reaction Rh(cod)(Cp)* → Rh(cyclo[CCH2CH2CHCHCH2CH2CH])(Cp)* + H* on Rh(211), cod: 1,5-cyclooctadiene
functional: optB88-vdW//rev-vdW-DF2
remark: the same calculation in rev-vdW-DF2 missed its lab check
reaction barrier measured from the adsorbed reactant: 0.42 eV
apparent activation barrier, referenced to the gas-phase reactant: -2.65 eV

PtAl [#198], self-supporting film (orientation (100), thickness 0.49 nm), 4 atomic layers, both faces Al/Pt-terminated and cut 0.92 Å above the next Al/Pt layer, 300 K, current along the more conductive in-plane <100> axis
functional: PBEsol + non-self-consistent spin-orbit coupling on rescaled r2SCAN geometries
remark: not checked against measurements
G_ball/W (ΔEF = -0.2 eV): 5.08 G₀/nm
G_ball/W (ΔEF = -0.1 eV): 4.73 G₀/nm
G_ball/W (ΔEF = +0.1 eV): 3.95 G₀/nm
G_ball/W (ΔEF = +0.2 eV): 4.29 G₀/nm

PhSH adsorbed on Ru(0001), with a quarter layer of O in hcp hollows (2×2), coverage 0.99 per nm², intact
functional: r2SCAN+rVV10
remark: at best metastable, as a reacted form is lower in r2SCAN+rVV10
shortest interfacial S-Ru bond, adsorbate S to substrate Ru: 2.40 Å
S-H(ads)···O hydrogen bond length (shortest, H···O): 2.22 Å
largest change in S-C bond length on adsorption: 0.018 Å
largest change in S-H bond length on adsorption: 0.012 Å

monoclinic hafnium oxide [#14], oxygen-site arsenic, on the O site with 4 Hf neighbours at a mean 2.20 Å, net spin 0 μB at charge +5 and 1 μB at charge +4, in a metastable form at charge +5
functional: DD-r2SCAN + one-dimensional multiphonon theory with HSE06 coupling
remark: it has rearranged away from the named sites; one charge is never the lowest (negative U); an unsure charge correction; from an extrapolated curve; other routes probably dominate; such values missed their lab check badly, and real capture can be far faster
electron trapping cross-section at room temperature, direct multiphonon mechanism, trap charge +5 before capture: 5.2e-19 cm²

a-Si₃N₄ slab terminated by NH₂ (4.3 nm⁻²) and NH (4.3 nm⁻²), reaction C6H5S* + H* → PhSH at a full inhibitor layer of benzenethiol (bound by PhSH + NH2* → C6H5S* + NH3; 3.4 per nm²), 1.16 nm² cell
functional: transition-state theory on HSE06-D3(BJ)//r2SCAN+rVV10
remark: r2SCAN+rVV10 missed its lab check on layers' densities and losses; its edge-sharing tetrahedra may be unusually reactive; one patch of a glass that a learned potential made; the slab has a lower form; with estimated vibrations
Arrhenius-form activation energy for release of the gaseous product from the surface at 250 °C: 0.86 eV
log10[k_des(product) (s⁻¹)] at 250 °C: 8.6

gas-phase O-loss channel [NCO]⁺ → [CN]⁺ + O, parent molecule: the neutral radical of the isocyanato ligand
functional: ωB97M-V//ωB97X-D3(BJ)
remark: not checked against measurements
fragmentation energy at 0 K: 8.34 eV

polar o-ZrO₂ with 3.12% of the cations replaced by Co and 1.56% of the O sites left vacant as compensation, stress-free, one quasi-random Zr31CoO63 cell, single domain, axis 1 the long one and 3 along the polarization as counted from fluorite
functional: r2SCAN+rVV10
remark: not checked against measurements
stiffness matrix element C44: 81 GPa
stiffness matrix element C55: 79 GPa
stiffness matrix element C66: 115 GPa

H + Ga system (two neutral atoms in free space), lowest electronic state found
functional: scalar-relativistic r2SCAN
ε_HOMO(R = 0.25 Å): -4.43 eV
ε_HOMO(R = 0.3 Å): -4.41 eV
ε_HOMO(R = 0.35 Å): -4.39 eV
ε_HOMO(R = 0.4 Å): -4.36 eV
ε_HOMO(R = 0.45 Å): -4.32 eV
ε_HOMO(R = 0.5 Å): -4.25 eV

Au adatom defect in free-standing monolayer GaSe
functional: HSE
stable charge state at midgap Fermi level: 0.00 e
most positive stable charge state: 1 e
most negative stable charge state: -1 e

vacant N site at the (101̄0)-oriented 180° domain wall in w-AlN, the zigzag inversion boundary IDB*, at -2% biaxial strain across the polar axis, charge +1, one defect per 92 Å² of wall, wall moving held flat
functional: PBEsol on r2SCAN+rVV10 geometries
remark: not checked against measurements; uncorrected for its images' field, which can attract the wall
domain-wall step barrier through the defect, easier direction: 3.029 eV
barrier to the wall stepping through the defect in the less favourable direction: 3.303 eV
overall activation energy for the domain wall to cross the defect, easier direction: 3.814 eV
overall DW propagation barrier across the defect site (harder direction): 3.829 eV

P21/c HfO₂ with 3.12% of the cations replaced by Ni, charge-balanced by O vacancies at 1.56% site concentration, stress-free, one quasi-random Hf31NiO63 cell
functional: LDA
remark: not checked against measurements; the gap is narrow, which makes responses unsure
mean electronic dielectric constant: 5.03

α-quartz silica, complex formed by a hydrogen interstitial and silicon-site gallium, charge -1, spin 1/2, about C1 symmetry, nucleus: O with 1 Si at 1.59 Å, 1 H at 1.66 Å and 1 Ga at 1.93 Å, 1.93 Å from the atom with the most spin
functional: r2SCAN on HSE06 geometries
remark: this charge is never the stable one
Voronoi spin population of the atom: 0.083 electrons

amorphous In-Ga oxide (In:Ga = 3:1), O atom (bonded to 1 In and 2 Ga at 1.86 to 2.25 Å), defect-free, quenched sample 1
functional: LAK on r2SCAN geometries
remark: such values missed their lab check; a learned potential made the glass
¹⁷O quadrupole coupling constant (C_Q): -3.69 MHz

clean W(110), tetrakis(dimethylamido)hafnium adsorbed on a full inhibitor layer of 1,3-diisopropylimidazol-2-ylidene (bound by IiPr → C9H15N2* + ½ H2; 1.3 per nm²), 1.48 nm² cell
functional: r2SCAN+rVV10
remark: not checked against measurements; the reference layer relaxed to a lower form
molecular E_ads, negative for exothermic adsorption: -1.11 eV

O + Fe system (two neutral atoms in free space), lowest electronic state found, spin-unrestricted
functional: scalar-relativistic PBE0
remark: unlike r2SCAN's
twice the total spin projection (2S_z) at 0.45 Å: 0.00
twice the total spin projection (2S_z) at 0.8 Å: 0.00

Mo₃Al [#223], aluminum-on-molybdenum-site plus molybdenum monovacancy pair
functional: r²SCAN
remark: this method missed its lab check on diffusion in compounds
diffusion energy barrier: 3.35 eV
activation enthalpy of diffusion, ΔHf + ΔHm, at stoichiometry and 300 °C: 7.30 eV
diffusion barrier with the lowest metastable state along the pathway as the energy zero: 2.91 eV

Si-terminated TiSi(210) slab with CH₃CHCHC adsorbed (bulk axes b < c < a)
functional: rev-vdW-DF2
nearest-neighbour C_ads–Si_surf distance: 1.90 Å
nearest-neighbour C_ads–Ti_surf distance: 2.07 Å
longest carbon-carbon bond length in the adsorbate: 1.50 Å
C–H bond distance in the adsorbate: 1.10 Å

NiSi2 [Fm-3m], free-standing 4.04 nm thick (111) film, 39 atomic layers, both faces Si-terminated and cut 0.78 Å above the next Ni layer
functional: r²SCAN
remark: this method missed its lab check on elements' work functions
electron work function: 4.64 eV

Si(110) with H termination away from the reaction site, reaction PH3(g) → PH2* + H* (dissociative adsorption; PH2 goes to the Si atom and H to the Ge atom) at two bonded surface atoms (bare Si and bare Ge), 1.25 nm² cell
functional: rev-vdW-DF2//r2SCAN+rVV10
remark: not checked against measurements
adsorption energy before reaction (negative if bound): -0.95 eV
ΔE_rxn from the separated reactants to the product: -1.71 eV

gaseous MoOClI, name: chloroiodooxomolybdenum
functional: ωB97M-V without VV10//ωB97X-D3(BJ)
molecular dipole moment: 0.19 D

amorphous WO3 with 4.1 OH per nm² (a model of tungsten's native oxide), reaction C3H9Si* + H2 → C3H10Si + H* at a full inhibitor layer of (dimethylamino)trimethylsilane (bound by SiMe3(NMe2) + H* → SiC3H9* + C2H7N; 2.7 per nm²), 1.46 nm² cell, gas at 10 Pa
functional: transition-state theory on optB88-vdW//r2SCAN+rVV10
remark: r2SCAN+rVV10 missed its lab check on layers' densities and losses; one patch of a glass that a learned potential made
log10[k_des(product) (s⁻¹)] at 250 °C: 11.9

organosilicate glass (SiCOH) with two methyl groups to three Si (modelled as Si27C18O45H54), one Kr atom, at one cell's bottleneck, centred 1.93 Å from the nearest atom of the undisturbed glass, closest contact Kr to H 2.76 Å, at the transition state
functional: r2SCAN+rVV10
remark: the glass is a bond-switching model
Bader effective charge of krypton: 0.01 e
max. glass-atom displacement: 0.93 Å
strain energy of the glass network: 0.15 eV

addition MoOCl₄(g) + HI(g) → Mo(OH)Cl₄I(g)
functional: r2SCAN-D4//ωB97X-D3(BJ)
remark: not checked against measurements
activation enthalpy ΔH‡ at 298 K for the singlet pathway from isolated reactants: 87.0 kJ mol⁻¹

gaseous W(CO)3, name: tricarbonyltungsten
functional: ωB97M-V//ωB97X-D3(BJ)
cation relaxation energy (E_relaxed − E_neutral geometry): -0.24 eV
ΔE_relax (anion, neutral geometry → anion geometry): -0.05 eV